[r2SCAN+rVV10] free-standing brookite TiO₂(111) slab with 4 cation layers, indexed with a = 9.2 Å, b = 5.4 Å, c = 5.1 Å, coverage of 7 H₂O per 74 Å² on each surface (remark: not checked against measurements; some molecules are loosely bound and turn easily; sensitive to the arrangement of H; the k-mesh can miss a band edge): EA (bulk band edge, mean of both faces) = 4.22 eV
[r2SCAN+rVV10] a free-standing (011) film of 4 cation layers cut from polar orthorhombic (Pca21) Hf0.5Zr0.5O2, polar axis c, Hf and Zr in alternate planes, with 3 H2O taken up on each face and 1 × (H⁺ taken off on the positive face and H⁺ added on the negative face) per 37 Å² cell (remark: not checked against measurements; some molecules are loosely bound and turn easily; sensitive to the arrangement of H; the k-mesh can miss a band edge): electron affinity of the negative polar surface = 2.00 eV
[one-shot HSE06 on r2SCAN+rVV10 orbitals and geometries] unsupported 6-cation-layer ZrO₂ (001) slab cleaved from the monoclinic P21/c phase, surface loading of 3 H₂O for every 27 Å² of each face (remark: not checked against measurements; sensitive to the arrangement of H; the k-mesh can miss a band edge): EA (bulk band edge, mean of both faces) = 1.53 eV